Simulation summary

compound & space group & system & method & remark & result \\
\hline
intermetallic VRh3 & Pm-3m & antimony substituting for rhodium (Sb_Rh), 1 in 24 & OFR2 & doubtful: it includes the strain energy of another functional's geometry & substitutional energy 0.31 eV \\
Y3ZnGa3Ge2 (yttrium zinc gallium germanide) & P-62m & - & DFT-LDA & - & calculated VBM–CBM gap 0.00 eV \\
Mg2NiCoSb2 (magnesium nickel cobalt antimonide) & Ibam & - & HISS & - & DOS within ~0.4 eV of E_F 0.189 states/eV per atom; spin polarization near E_F 6.92 %; highest spin magnetic moment among all atomic sites 1.852 μB \\
WVAsP(010) & Pmn21 & 5.7 Å film & rMS-RPBEl & - & work function Φ 4.76 eV \\
IrPtPd4Ge8 (iridium platinum palladium germanide) & P-1 & - & GGA-PBEsol & - & E_f -0.38 eV/atom \\
LaMnRhGe2 (lanthanum manganese rhodium germanide) & I-4m2 & neutral rhodium vacancy (VRh), 30-atom cell, from the pure elements & PET-OMat-S (machine-learned potential) & - & E_f 2.01 eV \\
intermetallic Ti2Pd3Ag & P4/mmm & - & GGA-PBEsol & without LO-TO splitting & highest-frequency Γ mode without LO–TO splitting 254 1/cm \\
CuAl2-type FeGe2 & - & lithium substituting for germanium (LiGe), 1 in 16 & PBEsol+DMFT & - & largest long-lived d-shell local moment in the paramagnetic state 1.060 μB; largest unscreened (instantaneous) d-shell local moment 1.954 μB \\
IrSbTe(001) & P213 & 6.4 Å film & HSE & - & calculated VBM–CBM gap 0.83 eV \\
intermetallic CaPb(110) & P4/mmm & 20.1 Å film & GGA-PBEsol & - & work function Φ 3.10 eV \\
intermetallic Sr3PdSn3Bi2(10-10) & P-62m & 7.1 Å film & WC & - & DOS within ~0.2 eV of E_F 0.254 states/eV per atom \\
KGaSb4 (potassium gallium antimonide) & Pnma & zinc substituting for gallium (ZnGa), 1 in 8 & HSE & - & substitutional energy 0.87 eV \\